formula	space group	theory	result
Cu₃CdO₄	Pm-3n	r²SCAN+U	energy of formation -0.9 eV/atom
Ti₉Mo₆N₁₄(0001) slab	P6₃/mcm	r2SCAN	work function 5.0 eV
wurtzite CoO(10-10) slab	-	the study of adsorption in HSE06 (starting from r²SCAN's structures)	adsorption energy of H2O by HSE06 -1.17 eV; adsorption energy of NH3 by HSE06 -1.27 eV; adsorption energy of H2O less that of NH3 by HSE06 0.10 eV
orthorhombic PtSi	-	r2SCAN	shear modulus 76 GPa; Young's modulus 202 GPa